DFT results

Task: estimate the r2SCAN+rVV10 result for a film of Nb$_{6}$C$_{5}$(11-1) (C2/m) on indium phosphide (110) (F-43m).
Answer: closest atomic contact across the interface 2.49 Å and dipole potential step across the interface -1.10 eV

Task: estimate the a dielectric-dependent hybrid+SOC result for the K$_{0.5}$Na$_{0.5}$Ta$_{0.5}$Nb$_{0.5}$O$_{3}$/lanthanum gallate interface, coherently strained to (001)-oriented SrTiO$_{3}$ (remark: this method failed a lab check: barrier for electrons).
Answer: CBM of LaGaO$_{3}$ relative to K$_{0.5}$Na$_{0.5}$Ta$_{0.5}$Nb$_{0.5}$O$_{3}$ 2.279 eV

Task: estimate the r2SCAN+rVV10 result for a film of yttrium monoselenide (100) (Fm-3m) on chromium nitride (100) (Fm-3m) (remark: this method failed a lab check: work of separation).
Answer: separation work 1.61 J/m^2

Task: estimate the a dielectric-dependent hybrid+SOC result for the barium stannate/LaIn0.5Sc0.5O3 interface, coherently strained to (001)-oriented LaIn0.5Sc0.5O3.
Answer: VBM of BaSnO3 relative to LaIn0.5Sc0.5O3 -0.591 eV, calculated band gap of BaSnO$_{3}$ 3.239 eV and calculated band gap of LaIn0.5Sc0.5O3 6.361 eV

Q: What does r2SCAN+rVV10 give for a film of zinc sulfide (110) (F-43m) on calcium telluride (100) (Fm-3m)?
A: The separation work is 0.30 J/m^2, the closest atomic contact across the interface is 2.76 Å and the dipole potential step across the interface is 0.70 eV.

Q: What does r2SCAN+rVV10 give for a film of silicon nitride (10-10) (P31c) on SRO(100) (Pnma) (remark: an idealized interface; this method failed its lab check)?
A: The high-frequency (clamped-ion) inverse interface capacitance is 1.3 m²/F and the clamped-ion equivalent oxide thickness change ΔEOT is 0.4 Å.

Q: What does r2SCAN give for amorphous Zn0.8Y0.2O1.1 on GaN (remark: a learned potential made the glass)?
A: The gate dielectric density is 5.317 g/cc and the high-frequency dielectric constant of the insulator is 4.023.

Q: What does r2SCAN+rVV10 give for a film of Nb$_{3}$Se$_{4}$(10-10) (P6$_{3}$/m) on lithium selenide (110) (Fm-3m) (remark: this method failed a lab check: work of separation)?
A: The separation work is 0.77 J/m^2.

Q: What does r2SCAN with HSE06 band edges give for Zr2Rh on GaAs(110) (remark: this method failed its lab check)?
A: The Schottky barrier to the conduction band is 0.45 eV and the Schottky barrier to the valence band is 0.78 eV.

Q: What does r2SCAN+rVV10 with HSE06 band edges give for single-layer germanium monosulfide contacted by tantalum(111) (remark: the sheet didn't stay whole; this method failed a lab check: a barrier's change between two contacts, against spectra)?
A: The Schottky barrier to the conduction band is 1.306 eV and the Schottky barrier to the valence band is 1.093 eV.

Task: estimate the r2SCAN with HSE06 band edges result for ErZn12 on Cd2SeTe(110) (remark: this method failed its lab check; 4f levels left out).
Answer: Schottky barrier to the conduction band -0.16 eV and Schottky barrier to the valence band 1.26 eV

Task: estimate the r2SCAN+rVV10 result for a film of lead(001) on niobium pentoxide (110).
Answer: equilibrium interface separation d$_{eq}$ 2.35 Å

Q: What does r2SCAN+rVV10 with HSE06 band edges give for the titanium disilicide (010) (Cmcm)/indium monoselenide (0001) (R3m) interface (remark: this method failed a lab check: a barrier's change between two metals on one substrate)?
A: The Schottky barrier to the conduction band is 0.00 eV and the Schottky barrier to the valence band is 1.12 eV.

Q: What does r2SCAN give for Cr on InGaP2(001)?
A: The interface energy per unit area is 1.06 J/m^2.

Q: What does r2SCAN give for the hafnium oxide–V$_{3}$Ba interface (remark: a learned potential made the glass; this method failed a lab check: effective work function on HfO₂)?
A: The eWF is 3.371 eV.

Q: What does r2SCAN+rVV10 with HSE06 band edges give for single-layer α-In$_{2}$Se$_{3}$ (octahedral indium down) contacted by cadmium(10-10) (remark: this method failed a lab check: a barrier's change between two contacts, against spectra)?
A: The Schottky barrier to the conduction band is -0.479 eV and the Schottky barrier to the valence band is 2.017 eV.